Simulation summary

reaction Rh(MeCp)(chd)* + O* → Rh(chd)* + cyclo[C(CH3)(O)CHCHCHCH]* on Rh(211) precovered with 7.9 O per nm², 1.78 nm² cell, chd: 1,3-cyclohexadiene by r2SCAN+rVV10//rev-vdW-DF2 (remark: the same calculation in rev-vdW-DF2 missed its lab check on clean surfaces' barriers; the layer rearranges into a higher form than its reference, and a lower one may exist; an adsorbate's ring lies on the surface, and has nearly left its metal; the barrier may be too high, as the path starts above the reactants' lowest state; the barrier may be too low, as DFT didn't follow the whole path; DFT didn't follow the whole path; the slab's lower magnetic state isn't used) -> activation barrier from the separately adsorbed reactants 2.06 eV
reaction Co(iPr-amd)* + H* → Co* + HiPr-amd* on Co/Si-terminated CoSi2(110), HiPr-amd: N,N'-diisopropylacetamidine, iPr-amd: N,N'-diisopropylacetamidinate by r2SCAN+rVV10//rev-vdW-DF2 (remark: the same calculation in rev-vdW-DF2 missed its lab check) -> activation barrier from the separately adsorbed reactants 1.12 eV
surface reaction Al(CH₃)₃(ads) + WBr₅(ads) → Al(CH₃)₃Br(ads) + WBr₄(ads) on W(110) by r2SCAN+rVV10//rev-vdW-DF2 (remark: the same calculation in rev-vdW-DF2 missed its lab check; only an estimate, as no saddle converged; the top lies below the separated reactants or products) -> activation barrier from the separately adsorbed reactants -0.29 eV
reaction MoCp2Cl2* + H* → MoCp2Cl* + HCl* on Mo(110) precovered with 11.4 H per nm², 1.75 nm² of surface per periodic cell by rev-vdW-DF2 (remark: this method missed its lab check on clean surfaces' barriers; an adsorbed state may be short-lived; a lower path, on which other bonds change too, may exist; only an estimate, as no saddle converged) -> activation barrier from the separately adsorbed reactants 3.15 eV
reaction of adsorbed NH₃ with adsorbed F to form adsorbed NH₂ and adsorbed HF on the Al-terminated (101̄1) facet of Ni₂Al₃ by RPBE//rev-vdW-DF2 (remark: a lower minimum lies just before the saddle) -> activation barrier from the separately adsorbed reactants 1.52 eV
the reaction Ir(MeCp)(cod)* + O* → Ir(cyclo[CCH2CH2CHCHCH2CH2CH])(MeCp)* + OH* on Ir(100), cod: 1,5-cyclooctadiene by RPBE//rev-vdW-DF2 (remark: a lower path, on which other bonds change too, may exist) -> activation barrier from the separately adsorbed reactants 0.96 eV
reaction Hf(NH)Br₂* + H* → Hf(NH)Br* + HBr* on the Hf/N-terminated HfN(100) surface by RPBE//rev-vdW-DF2 (remark: freeing the products takes more than this barrier; the path's real top is probably higher; only an estimate, as no saddle converged; a reactant or product has no intact minimum) -> activation barrier from the separately adsorbed reactants 2.72 eV
reaction Ru(CH2CHCHCH2)(PhEt)* + O* → Ru(cyclo[C(CHCH3)CHCHCHCHCH])(CH2CHCHCH2)* + OH* on Ru(0001) precovered with 7.5 O per nm², 1.59 nm² cell, PhEt: ethylbenzene by r2SCAN+rVV10//rev-vdW-DF2 (remark: the same calculation in rev-vdW-DF2 missed its lab check on clean surfaces' barriers; an adsorbate's ring lies on the surface, and has nearly left its metal; an adsorbed state may be short-lived; the barrier may be far too high, as the path may not begin at the reactant's lowest pose; the barrier may be too low, as DFT didn't follow the whole path) -> activation barrier from the separately adsorbed reactants 1.20 eV